Calculated properties

| formula | symmetry | case | theory | remark | calculated E_gap [eV] | lab value |
|---|---|---|---|---|---|---|
| In2Al4As5Sb | P3m1 | on the lattice of In2Al4P5Sb | M06-SX | - | 1.17 | - |
| InSb2Se4 | Cm | R3m order | optB88-vdW | - | 0.00 | - |
| InCrO2 | C2/m | - | DFT (r2SCAN) | - | 0.00 | - |
| CoNi | Pm-3m | - | GW (G0W0 from PBE) | - | 0.00 | - |
| La2Zr2O7 | C2/m | - | DFT (r2SCAN) | - | 4.60 | - |
| Ba2MnB2O6 | C2/m | spins alternating (010) planes | DD-RSH-CAM | - | 6.98 | - |
| AlB2-type VB2 | P6/mmm | on the lattice of MnB2 | hybrid DFT (HSE06) | - | 0.00 | unstrained VB2 (P6/mmm): band gap = 0 eV (a metal, no gap) |
| AuCl3 | P21/c | +0.75% biaxial strain in the (001) plane | HSE06+D3(BJ) | - | 2.37 | - |
| SbGaO3 | Pm-3m | - | hybrid DFT (HSE06) | - | 2.01 | - |
| CsInS2 | R-3m | on the lattice of CsScS2 | hybrid DFT (HSE06) | - | 3.08 | - |
| Nb3Ru5Ir4 | Pmmm | on the lattice of Nb3Ru5Co4 | hybrid DFT (HSE06) | - | 0.00 | - |
| Pb2HfTiO6 | Fm-3m | - | hybrid DFT (HSE06) | - | 3.59 | - |
| Ba3SrGe2O6 | P-3m1 | on the lattice of Ba3SrSn2O6 | hybrid DFT (HSE06) | - | 3.09 | - |
| Mg3Be2Se4Te | Imm2 | - | hybrid DFT (HSE06) | - | 2.40 | - |
| HfPdP | P-62m | - | DFT (LDA) | - | 0.00 | - |
| Ca2Ge3O8 | C2/m | - | DD-RSH-CAM | - | 6.87 | - |
| SeO2 | Pmc21 | +2% biaxial strain in the (010) plane | GAM | - | 3.63 | - |
| Sn2ZrO4 | P42/mbc | on the lattice of Sn2TiO4 | B3LYP | - | 2.94 | - |
| Hf4BP3 | Pm-3m | - | vdW-DF3-opt1 | - | 0.00 | - |
| Fe5Co2Ni | I4/mmm | +2% biaxial strain in the (001) plane | DFT (r2SCAN) | - | 0.00 | - |
| Co5Ni3Pt2 | Amm2 | +4.5% shear strain between [010] and [001] | hybrid DFT (HSE06) | - | 0.00 | - |
| PtAg2Au2 | Cm | - | DFT (r2SCAN) | - | 0.00 | - |
| Kr | P63/mmc | at 8 GPa | HSE06+D3 | - | 9.31 | Kr (solid, Fm-3m) at ambient pressure: band gap = 11.7 eV (from Wannier series limit, n=2 and 3 lines, optical exciton series) |
| SnSiO4 | P312 | P312 order with 88% unlike pairs | RS-DDH | - | 7.18 | - |
| SnO2 | C2/m | - | HISS | - | 4.49 | SnO2 (P42/mnm): band gap = 3.6 eV (0 K) |
| CdIn4Sb4S | R3m | - | TASK | - | 0.42 | - |
| CCl3F3Ge | C2/m | - | HSE06+D3 | - | 6.45 | - |
| ZrAu2Al | P63/mmc | -0.8% biaxial strain in the (0001) plane | DFT-PBEsol | - | 0.00 | - |
| C4H6N4O3S2 | P-1 | at 3 GPa | r2SCAN+D3(BJ)-ATM | - | 3.37 | - |
| C4H12Br4FeP | F-43m | - | HSE06+D3 | doubtful: the step to a band edge, which was taken from another method's bands, may not hold here | 3.19 | - |
| CsKO2 | C2/c | - | GW (G0W0 from r2SCAN) | - | 3.90 | - |
| CdSnSSe | Pmm2 | at 2 GPa | hybrid DFT (HSE06) | - | 0.00 | - |